- gas-phase reaction Al(CH3O)I2 → AlI2 + CH3O: a collision-limit estimate on ωB97M-V//PBE0-D3(BJ) with Lindemann falloff (remark: not checked against measurements) upper-limit log10 k (k in s⁻¹) at 300 °C with 100 Pa of N2 as bath gas -22.9
- gas-phase reaction Al(CH2CHCH2)(CH3)2 → AlH(CH3)2 + CH2CCH2: transition-state theory on ωB97M(2)//PBE0-D3(BJ) with Lindemann falloff (remark: the same calculation in ωB97M-V missed its lab check on main-group rates; a bond opens before this saddle, over an unknown barrier) upper-limit log10 k (k in s⁻¹) at 300 °C with 100 Pa of N2 as bath gas -4.4
- gas-phase reaction (CH3)3CNH2 → CH3C(CH3)CH3 + NH2: a collision-limit estimate on ωB97M(2)//PBE0-D3(BJ) with Lindemann falloff (remark: not checked against measurements) upper-limit log10 k (k in s⁻¹) at 300 °C with 100 Pa of N2 as bath gas -13.6
- the gas-phase reaction Al(CH3)ClF → Al(CH3)F + Cl: a collision-limit estimate on ωB97M(2)//PBE0-D3(BJ) with Lindemann falloff (remark: not checked against measurements) upper-limit log10 k (k in s⁻¹) at 300 °C with 100 Pa of N2 as bath gas -28.8
- gas-phase reaction MoI4 → MoI3 + I: a collision-limit estimate on r2SCAN-D4//PBE0-D3(BJ) with Lindemann falloff (remark: not checked against measurements) upper-limit log10 k (k in s⁻¹) at 300 °C with 100 Pa of N2 as bath gas -6.2
- gas-phase reaction Al(CH3CH(CH3)O)(N(CH3)2)2 → Al(N(CH3)2)2 + CH3CH(CH3)O: a collision-limit estimate on ωB97M(2)//PBE0-D3(BJ) with Lindemann falloff (remark: not checked against measurements) upper-limit log10 k (k in s⁻¹) at 300 °C with 100 Pa of N2 as bath gas -24.5
- gas-phase reaction CH3CH(CH3)NCH2 → CH3CHNCH2 + CH3: a collision-limit estimate on CCSD(T)//PBE0-D3(BJ) with Lindemann falloff (remark: not checked against measurements) upper-limit log10 k (k in s⁻¹) at 300 °C with 100 Pa of N2 as bath gas -9.6
- gas-phase reaction PtF4 → PtF3 + F: a collision-limit estimate on ωB97M(2)//PBE0-D3(BJ) with Lindemann falloff (remark: not checked against measurements; spin-orbit coupling is treated only roughly) upper-limit log10 k (k in s⁻¹) at 300 °C with 100 Pa of N2 as bath gas -10.1
- gas-phase reaction Ir(acac)(CO)2 → Ir(acac)(CO) + CO, acac: acetylacetonate: a collision-limit estimate on ωB97M(2)//PBE0-D3(BJ) with Lindemann falloff (remark: not checked against measurements) upper-limit log10 k (k in s⁻¹) at 300 °C with 100 Pa of N2 as bath gas -8.1
- gas-phase reaction BH2N(C(CH3)(NCH3))(CH3) → BHN(C(CH3)(NCH3))(CH3) + H: a collision-limit estimate on ωB97M-V//PBE0-D3(BJ) with Lindemann falloff (remark: not checked against measurements) upper-limit log10 k (k in s⁻¹) at 300 °C with 100 Pa of N2 as bath gas -15.8
- gas-phase reaction Al(C2H5)2F → Al(C2H5)F + C2H5: a collision-limit estimate on r2SCAN-D4//PBE0-D3(BJ) with Lindemann falloff (remark: not checked against measurements) upper-limit log10 k (k in s⁻¹) at 300 °C with 100 Pa of N2 as bath gas -6.9
- the gas-phase reaction Hf(N(CH3)2)3Cp → Hf(N(CH3)2)3 + Cp: a collision-limit estimate on r2SCAN-D4//PBE0-D3(BJ) with Lindemann falloff (remark: not checked against measurements) upper-limit log10 k (k in s⁻¹) at 300 °C with 100 Pa of N2 as bath gas -15.3
- the gas-phase reaction Co(iPr-dad)2 → Co(CH3CH(CH3)NCHCHNCHCH3)(iPr-dad) + CH3, iPr-dad: 1,4-diisopropyl-1,4-diazabutadiene: a collision-limit estimate on r2SCAN-D4//PBE0-D3(BJ) with Lindemann falloff (remark: not checked against measurements) upper-limit log10 k (k in s⁻¹) at 300 °C with 100 Pa of N2 as bath gas 1.6
- the gas-phase reaction NbF4 → NbF3 + F: a collision-limit estimate on PBE0-D3(BJ) with Lindemann falloff (remark: not checked against measurements; a ground state's spin is unsure) upper-limit log10 k (k in s⁻¹) at 300 °C with 100 Pa of N2 as bath gas -32.4
- gas-phase reaction IrH(PF3)4 → IrH(PF3)3 + PF3: a collision-limit estimate on r2SCAN-D4//PBE0-D3(BJ) with Lindemann falloff (remark: not checked against measurements) upper-limit log10 k (k in s⁻¹) at 300 °C with 100 Pa of N2 as bath gas 4.3
- gas-phase reaction SiBr3N(CH3)2 → SiBr3NCH3 + CH3: a collision-limit estimate on ωB97M(2)//PBE0-D3(BJ) with Lindemann falloff (remark: not checked against measurements) upper-limit log10 k (k in s⁻¹) at 300 °C with 100 Pa of N2 as bath gas -14.2
- the gas-phase reaction Al(C2H5)2(dmap) → Al(C2H5)(dmap) + C2H5, dmap: 1-dimethylamino-2-propoxide: a collision-limit estimate on r2SCAN-D4//PBE0-D3(BJ) with Lindemann falloff (remark: not checked against measurements) upper-limit log10 k (k in s⁻¹) at 300 °C with 100 Pa of N2 as bath gas -7.7
- gas-phase reaction CH3 → CH2 + H: a collision-limit estimate on r2SCAN-D4//PBE0-D3(BJ) with Lindemann falloff (remark: not checked against measurements) upper-limit log10 k (k in s⁻¹) at 300 °C with 100 Pa of N2 as bath gas -29.7
- gas-phase reaction CH3NCNCH3 → CH3NCN + CH3: a collision-limit estimate on ωB97M-V//PBE0-D3(BJ) with Lindemann falloff (remark: not checked against measurements) upper-limit log10 k (k in s⁻¹) at 300 °C with 100 Pa of N2 as bath gas -8.3
- the gas-phase reaction Al(CH3CH(CH2)CH3)Br2 → Al(CH3CHCH2)Br2 + CH3: a collision-limit estimate on ωB97M-V//PBE0-D3(BJ) with Lindemann falloff (remark: not checked against measurements) upper-limit log10 k (k in s⁻¹) at 300 °C with 100 Pa of N2 as bath gas -11.1
- gas-phase reaction Ru(acac)2(CO)2 → Ru(acac)2(CO) + CO, acac: acetylacetonate: a collision-limit estimate on CCSD(T)//PBE0-D3(BJ) with Lindemann falloff (remark: not checked against measurements) upper-limit log10 k (k in s⁻¹) at 300 °C with 100 Pa of N2 as bath gas 2.8
- gas-phase reaction Al(CH3CH(CH2)CH3)2(dmap) → Al(CH3NCH2CH(CH3)O)(CH3CH(CH2)CH3)2 + CH3, dmap: 1-dimethylamino-2-propoxide: a collision-limit estimate on r2SCAN-D4//PBE0-D3(BJ) with Lindemann falloff (remark: not checked against measurements) upper-limit log10 k (k in s⁻¹) at 300 °C with 100 Pa of N2 as bath gas -4.9
- gas-phase reaction AlBr → Al + Br: a collision-limit estimate on ωB97M-V//PBE0-D3(BJ) with Lindemann falloff (remark: not checked against measurements) upper-limit log10 k (k in s⁻¹) at 300 °C with 100 Pa of N2 as bath gas -32.9
- the gas-phase reaction AlH2(Me-amd) → AlH2(CH3) + CH3NCNCH3, Me-amd: N,N'-dimethylacetamidinate: transition-state theory on r2SCAN-D4//PBE0-D3(BJ) with Lindemann falloff (remark: the same calculation in ωB97M-V missed its lab check on main-group rates; the saddle lies below the separated products; a bond opens before this saddle, over an unknown barrier) upper-limit log10 k (k in s⁻¹) at 300 °C with 100 Pa of N2 as bath gas -7.8